DFT results

According to r2SCAN+SOC, the point defect Ta_Ti (site 2 of 2) in Ti4SnC2P (space group No. 187) (1 out of 16) (remark: doubtful: it includes the strain energy of another functional's geometry) has a substitutional energy of 0.49 eV.

At the HISS level, Cs2InCrI6 (space group No. 225) (remark: not the ground state) shows a computed VBM–CBM gap of 1.23 eV.